DFT results

Crystal & Space group & System & Functional & Remark & Result \\
\hline
single oxygen atom adsorbed on a suspended BiOCl monolayer & - & - & r2SCAN+rVV10 & a further charge may be stable & charge state with the lowest formation energy at midgap E$_{F}$ -1 e \\
(101)[010] symmetric tilt GB in C11b-structure WSi$_{2}$ & - & - & r2SCAN + Landauer transport & this method missed its lab check on pure metals' clean boundaries; sensitive to the cell, as the crystal has few channels; may not be converged & specific resistance 3.22 fΩ m²; mean electron reflection probability 31.9 %; Landauer conductance per unit cross-sectional area 0.09912 ×10¹⁵ S/m² \\
amorphous oxide with a metal composition of In:Ga:Zn = 2:1:1 & - & O atom (bonded to 3 In and 1 Ga at 1.97 to 2.29 Å), quenched structure 6, no defects & HSE06 on r2SCAN geometries & such values missed their lab check; a learned potential made the glass & ¹⁷O quadrupole coupling C_Q (eQV_zz/h) -1.46 MHz \\
Ta(NMe2)5 adsorbed on amorphous Al2O3 with 7.2 OH per nm² & - & molecular adsorption, coverage 0.45 nm⁻² & r2SCAN+rVV10 & partly dissociated, with a bond stretched by over 18%; one small patch, and a learned potential made the glass; the surface is metastable, as it has a lower form; at best metastable, as a reacted form is lower in r2SCAN+rVV10; a bond of the surface opens & adsorbate net charge from Bader analysis -0.08 e; adsorbate-induced shift of the vacuum level -0.28 eV \\
TiO$_{2}$:Ga,Cl (rutile, 1 Ga_Ti + 1 Cl_O in 8 f.u.) & - & lowest-energy config. found, stress = 0, SG Cm, ideal rutile axes, a ≤ b & LDA & not checked against measurements & lattice parameter a 4.632 Å; unit cell parameter b 4.632 Å; c-axis lattice constant 2.953 Å; V$_{cell}$/Z 31.63 Å3; maximum lattice angle deviation from 90° 3.2 ° \\
InGaZnO$_{4}$ (amorphous) & - & O atom (bonded to 3 In and 1 Ga; 3.21 Å from the defect) at interstitial H (charge -1; as H on metal; nearest metals Zn at 1.7 Å, In at 1.9 Å, Zn at 2.6 Å, Zn at 3.4 Å and Ga at 3.4 Å) & r2SCAN & not checked against measurements; a learned potential made the glass; usually not the lowest form at this charge; without the cell's charged background, about 0.2 eV higher per unit of positive charge; with the core hole its sign may differ & O 1s XPS binding energy shift (initial-state approximation) referenced to the mean of all O sites in the defect-free film 0.04 eV; O 1s binding energy shift in the initial-state approximation, relative to the same atom without the defect 0.05 eV \\
clean Si(001)-2×1 with +1.5% in-plane biaxial strain & - & reaction Ge (adatom) + Si (top layer) → Ge (top layer) + Si (adatom) (incorporation of an adatom), periodic surface cell, 2.44 nm² & r2SCAN+rVV10 & not checked against measurements & incorporation energy E$_{inc}$, negative for favourable incorporation 0.02 eV \\
transition state for the gas-phase ligand-exchange reaction WCl$_{5}$ + SiH$_{2}$I$_{2}$ → WCl$_{4}$I + SiH$_{2}$ClI & - & on the doublet potential energy surface & ωB97X-D3(BJ) & - & length of the developing silicon–chlorine bond 2.30 Å; Mayer bond order between the bond-forming Si and Cl atoms 0.70 \\
the gas-phase ion-pair formation e⁻ + AlBr3(NHMe2) → AlBr2(NHMe2)⁺ + Br⁻ + e⁻ & - & - & r2SCAN-D4//ωB97X-D3(BJ) & not checked against measurements & thermochemical threshold at 0 K 7.12 eV \\
(Al,Nb)-codoped Hf$_{0.5}$Zr$_{0.5}$O$_{2}$ in the non-polar Pbcn phase, with Al on 12.5% and Nb on 12.5% of cation sites & - & unstressed, disorder represented by a single Hf$_{12}$Zr$_{12}$Al$_{4}$Nb$_{4}$O$_{64}$ quasirandom cell & r2SCAN+rVV10 & - & effective coordination number of aluminum 5.5; mean Al bond length 1.938 Å; effective coordination number of hafnium 5.7; mean Hf bond length 2.071 Å; effective coordination number of zirconium 5.7; mean Zr bond length 2.087 Å \\
H at the Cu/SiO$_{2}$ coincidence phase boundary, (111) plane of Cu against the O-terminated (0001) plane of α-quartz SiO$_{2}$ & - & Γ = 1/0.66 atoms/nm², 4:1 interface supercell, twisted by 0°, SiO$_{2}$ lattice strained 2.8% and 2.8% & r2SCAN & not checked against measurements; an idealized interface, with no sites tried inside the SiO2 & lowest segregation energy, referenced to an interstitial site in bulk Cu (negative values favour segregation) -1.19 eV \\
Ruddlesden-Popper Sr3Hf2O7 & - & (001) film at -2% biaxial strain, space group C2/c & LDA & not checked against measurements & calculated energy band gap 4.2 eV \\
ZnTe & No. 216 & Te vacancy at the (111) coherent twin boundary, rotation twin, q = 0 & PBEsol on r2SCAN geometries & not checked against measurements & E$_{seg}$ at the site nearest the fault plane, negative for binding -0.006 eV; E$_{seg}$ at the most stable site near the fault, negative for binding 0.003 eV \\
wurtzite ZnO with Si on 2.08% of the cation sites and compensating vacancies on 2.08% of the cation sites & - & stress-free, one quasi-random Zn46SiO48 cell & r2SCAN+rVV10 & - & volumetric mass density 5.643 g/cc; effective polar phonon wavenumber perpendicular to c 391 cm^-1; c-axis effective polar phonon wavenumber 370 cm^-1 \\
reaction H2* → 2 H* on Ru(0001) precovered with 1.3 dmbd per nm² & - & 1.59 nm² cell, dmbd: 2,3-dimethylbutadiene & harmonic transition-state theory on r2SCAN+rVV10//rev-vdW-DF2 & the same calculation in rev-vdW-DF2 missed its lab check on clean surfaces' barriers & base-10 logarithm of the forward reaction rate constant in s⁻¹ at 200 °C 13.0; base-10 logarithm of the forward reaction rate constant in s⁻¹ at 300 °C 13.1; base-10 logarithm of the forward reaction rate constant in s⁻¹ at 400 °C 13.1; log₁₀(k_−1/s⁻¹), reverse step, per site with θ = 1 for each reacting adsorbate, T = 300 °C 7.3; log₁₀ of the reaction probability per gas-surface collision at 300 °C, without blocking by the layer 0.0 \\
gas-phase ion-pair formation e⁻ + GaBr3(NHMe2) → GaBr2(NHMe2)⁺ + Br⁻ + e⁻ & - & - & ωB97M-V//ωB97X-D3(BJ) & not checked against measurements & thermochemical threshold at 0 K 6.86 eV \\